First-principles data

[DFT-LDA] Ba-doped Sr₃Ti₂O₇ (Ruddlesden-Popper phase, 2 Sr replaced per 2 formula units), lowest arrangement found, stress-free, space group I4/mmm, the ideal Ruddlesden-Popper cell's axes a ≤ b (remark: the same calculation in PBEsol on the r2SCAN+rVV10 structure missed its lab check): optical relative permittivity parallel to a = 5.67, electronic dielectric constant ε∞ along b = 5.67, ε∞ along c = 5.35
[B2GP-PLYP-D3(BJ)//ωB97X-D3(BJ)] the gas-phase dissociative electron attachment e⁻ + PH2Br → PH2⁻ + Br (remark: not checked against measurements): thermodynamic threshold energy at 0 K = 1.54 eV
[transition-state theory on HSE06-D3(BJ)//r2SCAN+rVV10] a-Si₃N₄ surface bearing 4.3 NH₂ groups and 4.3 NH groups per nm², MoO2Cl2 adsorbed on a full inhibitor layer of phenol (bound by phenol → C6H5O* + H*; 1.7 per nm²), 1.16 nm² cell (remark: not checked against measurements; one patch of a glass that a learned potential made; the slab has a lower form; with estimated vibrations): activation energy of non-dissociative desorption at 400 °C (Arrhenius) = 1.56 eV, log10(k_des/s⁻¹) for molecular desorption at 250 °C = 2.4, log10(k_des/s⁻¹) for molecular desorption at 400 °C = 5.8, log10(k_des/s⁻¹) for molecular desorption at 550 °C = 7.9
[r2SCAN+rVV10] AlN(0001) with NH₃ on one quarter of the topmost Al atoms and NH₂ on all the others, band of the N-H stretch of hydrogen-bonded NH2 bonded to Al (3 modes per cell), 1.0 nm² cell (remark: the slab has an unscreened polarization field): average bond length for the stretching mode = 1.020 Å, k∥ (Cartesian, interatomic, along the bond) = 37.9 eV/Å², d(H···N) = 2.08 Å
[r2SCAN+rVV10] fluorinated α-Al₂O₃(0001) (15.3 bridging F/nm²) after adsorption of 1.5 HF/nm², 1.37 nm² cell (remark: a rebuilt layer, which a real surface needn't reach; from a provisional projection): mean H-O ICOHP for added hydrogen bonded to 1 O = -9.21 eV, mean ICOBI per H–O bond, added H with 1 O neighbours = 0.77
[r2SCAN meta-GGA] Si (elemental silicon) (Fd3̄m), In_Si at the 90° Shockley partial, Burgers vector 1/6⟨112⟩, line along ⟨110⟩, glide plane (111), core structure: glide set, with the double-period reconstruction, one defect per 15.4 Å of line: dNN(In) at the dislocation core, q = -1 = 2.55 Å, q_Löwdin(In) at the dislocation core, defect charge q = -1 = -0.06 e, distance of the lowest-energy site from the dislocation core centre, charge state -1 = 4.1 Å, Voronoi excess volume, before segregation, of its most favourable core site at charge -1 = 6.6 %
[r2SCAN on r2SCAN+rVV10 geometries] pristine Co(0001), surface Co atom (bonded to H and 9 Co; level with the adsorbate-free surface's top heavy atom; one of 3 alike) beside reacted HCl (split into Cl (on Co) and H (on Co)), coverage 1.19 per nm² (remark: other products may be lower): Bader charge on Co in the ground state = 0.06 e, QTAIM charge of Co in the presence of the core hole, including the hole's charge = -0.05 e, Co local magnetic moment (spin part, ground state) = 1.78 μ_B, Co local spin moment in the core-ionized state = 0.47 μ_B
[r2SCAN+rVV10//rev-vdW-DF2] *CH₂OH → *CHOH + *H on the Co/Si-terminated CoSi₂(110) facet (remark: the same calculation in rev-vdW-DF2 missed its lab check): activation energy from the adsorbed reactant = 0.67 eV